{"compound": "Rb₂CuIrCl₆", "space_group": "P3̄m1", "method": "r2SCAN+rVV10", "rubidium 4p occupation number per atom": 6.0, "VBM-referenced center of mass of the occupied Rb 4p partial DOS [eV]": -11.10, "copper 3d occupation number per atom": 9.9, "VBM-referenced center of mass of the occupied Cu 3d partial DOS [eV]": -0.59, "iridium 5d occupation number per atom": 7.5, "VBM-referenced center of mass of the occupied Ir 5d partial DOS [eV]": -3.28}